DFT results

A Mo atom (in a molecule with no bond to the surface; bonded to 12 C) of intact adsorbed Mo(C6H6)2 on amorphous SiO2 with 4.1 OH per nm² (coverage 0.69 per nm²) was studied in r²SCAN+rVV10 (remark: one small patch, and a learned potential made the glass; the surface is metastable, as it has a lower form), where its shortest Mo-C bond distance equals 2.27 Å, its longest Mo–C bond length equals 2.31 Å and its height h above the top non-H atom of the adsorbate-free slab equals 1.4 Å. Within r²SCAN+rVV10, a Mo atom (in C5MoO5; bonded to 5 C, and to 2 Si and Co of the surface) of reacted Mo(CO)6 (split into C5MoO5 (on Co and Si) and CO (on Co)) on CoSi2(111) (bare, Si-Co-Si termination) (coverage 0.91 × 10¹⁴ cm⁻²) (remark: other products may be lower) is found to have a shortest Mo-C bond distance of 1.98 Å, a longest Mo–C bond length of 2.07 Å, a minimum Mo–Si bond distance to the substrate of 2.94 Å, a longest adsorbate–surface Mo–Si bond of 2.96 Å, a r(Mo_ads–Co_surf) of 2.98 Å and a height h above the top non-H atom of the adsorbate-free slab of 2.3 Å. Within r²SCAN+rVV10, a Mo atom (bonded to 6 C) of intact adsorbed Mo(CO)6 on clean (110) surface of NiAl (coverage 1.08 × 10¹⁴ cm⁻²) (remark: at best metastable, as a reacted form is lower) is found to have a shortest Mo-C bond distance of 2.01 Å, a longest Mo–C bond length of 2.22 Å and a height h above the top non-H atom of the adsorbate-free slab of 2.5 Å. Within r²SCAN+rVV10, a Mo atom (in C5MoO5; bonded to 5 C, and to 4 W of the surface) of the adsorbed product of the step Mo(CO)6 → Mo(CO)5* + CO* on clean W(110) (coverage 0.88 × 10¹⁴ cm⁻²) (remark: the product may have lower forms) is found to have a shortest Mo-C bond distance of 2.03 Å, a longest Mo–C bond length of 2.22 Å, a minimum Mo–W bond distance to the substrate of 2.72 Å, a longest adsorbate–surface Mo–W bond of 3.37 Å and a height h above the top non-H atom of the adsorbate-free slab of 2.2 Å.